crystal, symmetry, case, theory, result
monoclinic HfO2, P21/c, -1.5% biaxial strain in the (100) plane, PET-OMat-S (machine-learned potential), "energy relative to the unstrained cell 6.943 meV/atom; mean in-plane stress, positive in tension -6.450 GPa"
W2MoSi6, C222, +4.5% shear strain between [100] and [001], DFT-PBE, energy relative to the unstrained cell 12.06 meV/atom; shear stress 6.316 GPa
In3GaTe4, I422, "+2.25% biaxial strain in the (001) plane, other dimensions held", PET-MAD-S 1.6 (machine-learned potential), "energy relative to the unstrained cell 4.630 meV/atom; mean in-plane stress, positive in tension 0.985 GPa"
titanium(IV) oxide, P3121, "+2% biaxial strain in the (0001) plane, other dimensions held", GFN1-xTB (tight binding), "energy relative to the unstrained cell 5.024 meV/atom; mean in-plane stress, positive in tension 2.305 GPa"